Simulation summary

Task: estimate the PBEsol on HSE06 geometries result for a $\mathrm{Os_{Hf}}$ center in baddeleyite-type hafnium(IV) oxide (charge +2, spin 1, about C1 symmetry, nucleus: Hf with 7 O at 2.02 to 2.23 Å, 3.44 Å from the atom with the most spin) (remark: hardly checked against measurements for such a metal; the isotropic part lacks core polarization).
Answer: A$_{iso}$(¹⁷⁷Hf) 9.02 MHz and ¹⁷⁷Hf anisotropic hyperfine parameter b (A∥ = a + 2b) 1.03 MHz

Task: estimate the HSE06 result for a nearest-neighbor $\mathrm{Al_{Zr}}$–$\mathrm{H_{i}}$ pair in hafnium zirconate (HfZrO$_{4}$) (Pc) (polar orthorhombic phase, Hf and Zr in alternate (001) planes, charge -1, spin 1/2, about C1 symmetry, nucleus: Hf with 7 O at 2.05 to 2.27 Å, 3.28 Å from the atom with the most spin) (remark: hardly checked against measurements for such a metal; this charge is never the stable one; the isotropic part lacks core polarization).
Answer: A$_{iso}$(¹⁷⁷Hf) -9.81 MHz and ¹⁷⁷Hf anisotropic hyperfine parameter b (A∥ = a + 2b) 3.68 MHz